Calculated properties

cyclo[C(C(CH3)2)CHCHC(CH3)CHCH]* + O* → cyclo[C(C(CH2)(CH3))CHCHC(CH3)CHCH]* + OH* on Ru(10-11) by rev-vdW-DF2 (remark: not checked against measurements) -> ΔE of reaction with adsorbates at infinite separation -0.05 eV
orthorhombic YTe3 [Cmcm, orthorhombic], r2SCAN structure, axes a < c < b by HSE06 + Boltzmann transport with a constant mean free path (remark: not checked against measurements; without dispersion, so weakly bound layers or chains may lie too far apart) -> [ρ(B) − ρ(0)]/ρ(0) (orbital, B ⊥ J, mean of three axes, Bλ = 100 T nm) 2.1 %, [ρ(B) − ρ(0)]/ρ(0) (orbital, B ⊥ J, mean of three axes, Bλ = 1000 T nm) 89 %, orbital contribution to the longitudinal magnetoresistance at Bλ = 100 T nm, averaged over x, y and z 0.54 %, orbital contribution to the longitudinal magnetoresistance at Bλ = 1000 T nm, averaged over x, y and z 14 %
surface reaction NO(ads) → N(ads) + O(ads) on Mo(111) by harmonic transition-state theory on RPBE//rev-vdW-DF2 -> log10 of the forward rate constant in s⁻¹ at 200 °C 12.1, log10 of the forward rate constant in s⁻¹ at 300 °C 12.3, log10 of the forward rate constant in s⁻¹ at 400 °C 12.4, common logarithm of the rate constant of the back reaction in s⁻¹ per site, at 300 °C and unit coverages -9.5
O vacancy near the interface of SiO2 on Si-strained Si0.5Ge0.5(001), 0.1 Å into the Si0.5Ge0.5 from interface 2, at a site bonded to 2 Si, Fermi level at the VBM of Si0.5Ge0.5, against O2 molecules by DFT-HSE06 (remark: one site in one model; not checked against measurements) -> defect formation energy in charge state 0 5.25 eV
anatase TiO2 co-doped with 2 Ga and 2 Sb on Ti sites per 8 formula units, lowest arrangement found, stress-free, space group P2 by r2SCAN+rVV10 (remark: not checked against measurements) -> average Sb–ligand bond length 1.973 Å, shortest Sb bond length 1.960 Å, Sb effective coordination number 6, largest Sb displacement magnitude u_max from ideal positions 0.04 Å, average Ti–ligand bond length 1.947 Å, shortest Ti bond length 1.880 Å
one Sc atom on free-standing graphene with a divacancy whose 4 rim atoms are replaced by O by HSE06+rVV10 on r2SCAN+rVV10 geometries (remark: not checked against measurements; leaving the opening costs more) -> E_b for penetration through the sheet, from the landing site 0.91 eV, penetration barrier through the sheet from the most stable site 1.36 eV
Zn-doped m-Hf0.5Zr0.5O2 (P21/c), 9.38 cat% Zn, with 4.69% compensating O vacancies, stress-free, one quasi-random Zr15Hf14Zn3O61 cell by HSE06 on r2SCAN+rVV10 geometries (remark: not checked against measurements) -> highest occupied state relative to that of the ferroelectric Pca2_1 phase (anion alignment) -0.03 eV, conduction band edge relative to that of the polar Pca21 phase, with levels aligned at the anions 0.14 eV
gaseous Ag(C2H4), name: (ethylene)silver by ωB97X-D3(BJ) -> zero-point vibrational energy (ZPVE) 1.424 eV, lowest harmonic frequency 74 cm^-1, highest ν_harm 3263 cm^-1
a-Ta2O5 with an OH site density of 4.7 sites/nm², reaction O-H* + HfCl4 → O-HfCl3* + HCl at a full inhibitor layer of bis(dimethylamino)dimethylsilane (bound by SiMe2(NMe2)2 + H* → SiC4H12N* + C2H7N; 3.1 per nm²), less one molecule per cell,, 1.27 nm² cell by r2SCAN+rVV10 (remark: one patch of a glass that a learned potential made; other bonds change too; the slab has a lower form) -> Bader partial charge on the reacting O atom in the transition-state structure -1.26 e, Bader partial charge on the reacting H atom in the transition-state structure 0.46 e, Bader partial charge on the reacting Hf atom in the transition-state structure 2.48 e, Bader partial charge on the reacting Cl atom in the transition-state structure -0.49 e
amorphous InGaZnO4, O atom (neighbours Zn at 1.98 Å (which has 5 O), Zn at 2.09 Å (4 O), In at 2.14 Å (4 O), In at 2.36 Å (3 O); 3.03 Å from the defect) at an O vacancy holding one H (charge -1; as H on metal; the missing O was bonded to 2 In, 1 Ga and 1 Zn; nearest metals Zn at 1.6 Å, Ga at 2.2 Å, In at 2.4 Å, Ga at 3.1 Å and In at 3.3 Å) by DFT-r2SCAN (remark: such values missed their lab check; a learned potential made the glass; metals trap two of the electrons, and in HSE06 such forms are almost never as stable as charge +1) -> oxygen-17 quadrupolar coupling C_Q -4.35 MHz, asymmetry parameter η of the electric field gradient tensor 0.57
acid-base equilibrium Ce(C6H4O2)(H2O)7⁺ = Ce(C6H4O2)(OH)(H2O)4⁰ + 2 H2O + H⁺ in aqueous medium, ligand, in any protonation state: catecholate by ωB97M-V/SMD//B3LYP-D4 with no outer waters and a literature proton hydration energy (remark: this method missed its lab check; the method's mean absolute error on like measurements is 4.1 log units) -> acid dissociation constant (pKa) at 25 °C 10.3, standard Gibbs free energy of reaction at 25 °C 58.7 kJ/mol
*CH3CH2CH2CH → *CH3CH2CH2C + *H over W(110) by r2SCAN+rVV10//rev-vdW-DF2 (remark: the same calculation in rev-vdW-DF2 missed its lab check) -> activation energy from the adsorbed reactant 0.22 eV
H2O2 + Nb(O)(OH)2(ONb(O)(OH)2) → Nb(O)(OH)3 + Nb(O)(OH)2(OOH) (in water), undissociated molecules at 1 mol/L in pure water, no explicit solvent by PBE0-D3(BJ)/SMD//B3LYP-D4 (remark: checked against only a few measurements) -> ΔG_rxn at 25 °C 19.6 kJ/mol
adsorbate-free Si(100) with buckled Si-Si dimers in a p(2×2) arrangement, F atom (in F3Si; bonded to Si; one of 3 alike) of reacted SiF4 (split into F3Si (on Si) and F (on Si)), coverage 0.85 per nm² by HSE06 ΔSCF on r2SCAN+rVV10 geometries (remark: its lab check passed, but had no case like this; other products may be lower) -> F 1s core-electron binding energy (CEBE) from the adsorbate-free substrate's vacuum level on a scale anchored to one measured line 691.70 eV
AbA/CaC/AcA/CbC-stacked 4-layer WSe2, sites lettered from the bottom, anions in capitals by rev-vdW-DF2 (remark: not checked against measurements) -> valence band edge E_v relative to the vacuum above the top surface -5.148 eV, conduction band edge E_c relative to the vacuum level on the upper side -4.064 eV
isolated slab with 8 metal-atom layers built from bulk ferroelectric Pca21 HfO2 in the (101) orientation, polar axis c, at -3% biaxial strain, with 1 × (OH⁻ added on the positive face and H⁺ added on the negative face) per 34 Å² cell by r2SCAN+rVV10 (remark: the same calculation in HSE06 missed its lab check; sensitive to the arrangement of H; the k-mesh can miss a band edge) -> ionization energy from the bulk VBM at the positive polar surface 6.45 eV, bulk-based ionization potential (IP) of the negative polar face 6.37 eV